DFT results

Calculations on the recoil ejection of F from the surface of F-modified MgO(100) (O → 2 F, 2.8 per nm²), initially bare (17.41 eV primary knock-on atom F, 2.01 Å deeper than the outermost atom, 4 F–Mg bonds to the slab, directed along the normal toward vacuum, 1.41 nm² cell, 0 K, one simulation) with r2SCAN molecular dynamics yield a magnetic moment within the F's atomic spheres (at 37.01 fs) of 0.00 μB, a magnetic moment within the F's atomic spheres (at 44.47 fs) of 0.00 μB, a magnetic moment within the F's atomic spheres (at 53.44 fs) of 0.20 μB and a magnetic moment within the F's atomic spheres (at 61.58 fs) of 0.24 μB.